Calculated properties

gaseous Si(SiMe3)Cl3, name: trichloro(trimethylsilyl)silane by binary-encounter-Bethe (BEB) theory on G0W0 levels//ωB97X-D3(BJ) (remark: this method missed its lab check) → maximum total electron ionization cross section σ_max 26.1 Å²
a-InZnO (In:Zn = 5:1), In atom (bonded to 6 O at 2.07 to 2.40 Å), defect-free, quenched sample 5 by r2SCAN with semicore states (remark: such values missed their lab check, which had only other elements; a learned potential made the glass) → QCC C_Q for In-115 -323 MHz
amorphous InGaZnO4 (cooled at 3 K/ps), In atom (neighbours O at 2.05, 2.11, 2.16, 2.16 and 2.36 Å; nearest metal Ga at 3.03 Å), defect-free, quenched sample 6 by LAK ΔSCF on r2SCAN geometries (remark: not checked against measurements; a learned potential made the glass) → EB(In 3d) − ⟨EB(In 3d, defect-free film)⟩ 0.33 eV
bare, unpassivated (11̄02) surface of the α polymorph of Al₂O₃, reacted H2S (split into SH (on Al) and H (on O)), coverage 0.82 per nm² by r2SCAN on r2SCAN+rVV10 geometries (remark: other products may be lower) → adsorption-induced vacuum level shift ΔE_vac (relative to the surface without adsorbate) 0.40 eV
hydroxylated (1̄11) surface of monoclinic HfO₂ with 2.3 terminal OH/nm² and 2.3 bridging OH/nm², band of the symmetric C-H stretch of CH2 bonded to two C (mixed with the symmetric C-H stretch of CH3 bonded to C; one mode per cell) at the reacting site after the step O-H* + Si(nPr)Cl3 → O-Si(nPr)Cl2* + HCl, 1.3 nm² cell by rev-vdW-DF2 (remark: the product may have lower forms) → mean length of the bonds involved in the stretch 1.105 Å
bare β-Si3N4(10-10), surface N atom (bonded to 3 Si; 2.0 Å below the adsorbate-free surface's top heavy atom; N-Si 1.75 to 1.77 Å) beside intact adsorbed aniline, coverage 0.76 per nm² by r2SCAN ΔSCF on r2SCAN+rVV10 geometries (remark: its lab check passed, but had no case like this; at best metastable, as a reacted form is lower; a bond of the surface opens) → EB(N 1s) (adsorbate-free surface E_vac = 0, calibrated to one experimental line) 403.35 eV, N 1s chemical shift referenced to the substrate's own N 1s line -0.17 eV, initial-state contribution to the substrate-referenced nitrogen 1s binding-energy shift 0.05 eV, core-hole screening contribution to the N 1s BE shift relative to the substrate signal -0.22 eV
α-cristobalite SiO2(101) with 4.9 single silanols per nm², reaction O-Ta(NMe2)4* + H2S → O-Ta(NMe2)3(SH)* + HNMe2 (co-reactant's ligand exchange; following O-H* + Ta(NMe2)5 → O-Ta(NMe2)4* + HNMe2; the grafted Ta is bonded to one O of the surface), 1.63 nm² cell by transition-state theory on HSE06-D3(BJ)//r2SCAN+rVV10 with a ωB97M-V cluster correction (remark: r2SCAN+rVV10 missed its lab check on barriers; a lower path may exist) → common logarithm of the reaction rate in s⁻¹ per open site under 1 Torr of reactant gas at 100 °C 4.1, common logarithm of the reaction rate in s⁻¹ per open site under 1 Torr of reactant gas at 200 °C 3.7, common logarithm of the reaction rate in s⁻¹ per open site under 1 Torr of reactant gas at 300 °C 3.4, common logarithm of the reaction rate in s⁻¹ per open site under 1 Torr of reactant gas at 400 °C 3.2, base-10 log of the elementary-step rate constant, in s⁻¹, from the adsorbed initial state at 100 °C 8.4, base-10 log of the elementary-step rate constant, in s⁻¹, from the adsorbed initial state at 200 °C 9.1
amorphous Ga-Zn oxide (Ga:Zn = 1:1), O atom (of a hydroxyl; neighbours Zn at 1.92 Å (which has 3 O), Zn at 1.96 Å (4 O), Zn at 2.38 Å (6 O); H at 0.977 Å; 0.98 Å from the defect) at interstitial H (charge -1; as a hydroxyl; nearest metals Zn at 2.4 Å, Zn at 2.5 Å, Ga at 2.6 Å, Ga at 2.7 Å and Zn at 2.7 Å) by DFT (r2SCAN) (remark: not checked against measurements; a learned potential made the glass; metals trap two of the electrons; includes a lasting rearrangement of the glass; without the cell's charged background, about 0.2 eV higher per unit of positive charge; with the core hole its sign may differ) → O 1s binding energy shift in the initial-state approximation, relative to the O mean in the pristine film -0.45 eV, defect-induced initial-state shift in the O 1s binding energy of the same atom -0.36 eV
bare Cu(100) surface, recoil ejection of Cu from the surface, kick 50° from the outward normal at a random open azimuth to the Cu atom, which has 8 Cu-Cu bonds to the surface and is outermost, 1.01 nm² cell at 0 K, one trajectory after a recoil of 8.799 eV by r2SCAN molecular dynamics (remark: may be off, as the trajectory didn't conserve energy well) → atomic-sphere magnetic moment of the Cu at t = 15.43 fs 0.00 μ_B, atomic-sphere magnetic moment of the Cu at t = 32.56 fs 0.00 μ_B, atomic-sphere magnetic moment of the Cu at t = 46.33 fs 0.00 μ_B, atomic-sphere magnetic moment of the Cu at t = 62.44 fs 0.00 μ_B, atomic-sphere magnetic moment of the Cu at t = 81.45 fs 0.00 μ_B, atomic-sphere magnetic moment of the Cu at t = 101.61 fs 0.00 μ_B
HfZrO4 (Pc), Y on Zr's site next to a vacancy of O, polar orthorhombic phase, Hf and Zr in alternate (001) planes, charge 0, spin 1/2, on the O site with 1 Hf and 2 Zr at a mean 2.11 Å, about C1 symmetry, nucleus: Y with 7 O at 2.20 to 3.00 Å, part of the defect, 3.82 Å from the atom with the most spin by DD-PBE0 on HSE06 geometries (remark: the isotropic part lacks core polarization) → ⁸⁹Y Fermi contact coupling a_iso -71.1 MHz, Y-89 axial HFCC b (A∥ = a_iso + 2b) -6.14 MHz
Al(CH₃CH(CH₂)CH₃)2(MeC(NMe)2)* dissociation to Al(CH₃CH(CH₂)CH₃)(MeC(NMe)2)* + CH₃CH(CH₂)CH₃* on Al/Ru-terminated RuAl(110), Me-amd: N,N'-dimethylacetamidinate by harmonic transition-state theory on optB88-vdW//rev-vdW-DF2 (remark: the same calculation in rev-vdW-DF2 missed its lab check on barriers) → base-10 logarithm of the forward reaction rate constant in s⁻¹ at 200 °C 7.0, base-10 logarithm of the forward reaction rate constant in s⁻¹ at 300 °C 7.9, base-10 logarithm of the forward reaction rate constant in s⁻¹ at 400 °C 8.6, log₁₀(k_−1/s⁻¹), reverse step, per site with θ = 1 for each reacting adsorbate, T = 300 °C 2.5, log10 of the reactive sticking coefficient at 300 °C 0.0
precursor complex for gas-phase protolysis, MoO₂Br₂ + CH₃C(O)OH → MoO₂(CH₃C(O)O)Br + HBr, singlet by ωB97X-D3(BJ) → d(Mo–Br) for the bond broken by the reaction 2.47 Å, Mayer bond index of the Mo-Br bond that the reaction cleaves 0.86, d(H–O) for the bond broken by the reaction 0.98 Å, Mayer bond index of the H-O bond that the reaction cleaves 0.90, Mo–O separation for the bond created by the reaction 2.34 Å, Mo–O Mayer BO (bond made in the reaction) 0.21